DFT results

Within PET-OMAD-S (machine-learned potential), a sheet of Si3AsP2 is found to have an energy of mixing from SiP and SiAs as such sheets of 3.729 meV/atom.